First-principles data

- cubic EuRh3C [Pm-3m, cubic]: r2SCAN ε′(633 nm) 7.4, imaginary part of the dielectric constant at a wavelength of 633 nm 26
- tetragonal LaSnSe [I4/mmm, tetragonal]: r2SCAN+rVV10 ε′(633 nm) 4.5, imaginary part of the dielectric constant at a wavelength of 633 nm 4.2